Simulation summary

With PBE, we obtain for YFe2Co2Ge2 (#58) a formation energy from the elements of -0.4 eV atom⁻¹.